compound	symmetry	case	method	remark	result
carbon (C)	Fd-3m, No. 227	palladium on a lattice site (Pd_C), charge +1, spin 1/2, about C3v symmetry, nucleus: C with 3 C at 1.49 Å and 1 Pd at 1.86 Å, with the most spin	HSE06	-	¹³C Fermi contact term a 67.7 MHz; anisotropic ¹³C HFC A_aniso (A∥ = A_iso + 2A_aniso) 55.2 MHz; Voronoi spin population of the atom 0.433 electrons; s-orbital spin population in the atom's PAW sphere 0.019 electrons; p-orbital spin population in the atom's PAW sphere 0.294 electrons
4H-silicon carbide	P63mc, No. 186	complex of an interstitial fluorine atom and gallium at the silicon position (F_i–Ga_Si), 4H polytype, charge -1, spin 1/2, on the hexagonal site of Si, about C1 symmetry, nucleus: C with 3 Si at 1.83 to 1.89 Å, with the most spin	DD-PBE0 on HSE06 geometries	this charge is never the stable one	¹³C Fermi contact term a 54.8 MHz; anisotropic ¹³C HFC A_aniso (A∥ = A_iso + 2A_aniso) 55.3 MHz; Voronoi spin population of the atom 0.594 electrons